## Ca2AuO2Br (R-3m), -4.5% biaxial strain in the (0001) plane, other dimensions held
r2SCAN results
strain energy Es: 42.36 meV per atom
mean in-plane normal stress in the tension-positive convention: -8.387 GPa

## Al5PBi2Sb2 (R3m, No. 160), +1.6% biaxial strain in the (0001) plane, other dimensions held
PET-OMat-S (machine-learned potential) results
strain energy Es: 5.370 meV per atom
mean in-plane normal stress in the tension-positive convention: 1.747 GPa

## TiTeSe2S2 (P-1, No. 2), +3.6% biaxial strain in the (100) plane
rVV10 results
strain energy Es: 13.87 meV per atom
mean in-plane normal stress in the tension-positive convention: 2.317 GPa

## Mo2YLaN6 (Amm2, No. 38), -2.25% biaxial strain in the (010) plane, other dimensions held
SevenNet-0 (machine-learned potential) results
strain energy Es: 11.60 meV per atom
mean in-plane normal stress in the tension-positive convention: -5.962 GPa